First-principles data

1. CH$_{3}$N(CH)CH(ads) → CH$_{3}$NCH(ads) + CH(ads) on Mo(110): r2SCAN+rVV10//rev-vdW-DF2 (remark: the same calculation in rev-vdW-DF2 missed its lab check) forward activation barrier from the adsorbed reactant 0.66 eV
2. CH$_{3}$CHC(O)CHCCHCHC(ads) → CH$_{3}$CHC(O)CHC(ads) + CHCHC(ads) on Ru(0001): rev-vdW-DF2 (remark: this method missed its lab check) forward activation barrier from the adsorbed reactant 1.07 eV